First-principles data

Calculations on tetragonal Zn<sub>2</sub>SSe [#115] (biaxial ε<sub>∥</sub> = +2.4%, (110) plane) with revPBE+D3 yield an energy relative to the unstrained cell of 4.740 meV/atom and a mean in-plane stress, positive in tension of 1.435 GPa.